First-principles data

PBEsol predicts that tetragonal Hf0.5Zr0.5O2 (P42/nmc) (in-plane cell vectors of the polar phase's (111) plane scaled by -2% biaxial strain, own orientation of lowest energy, one special quasi-random Hf16Zr16O64 cell) (remark: not checked against measurements; the tetragonal cell is distorted, and is tetragonal only on average) has a theoretical bandgap of 3.8 eV.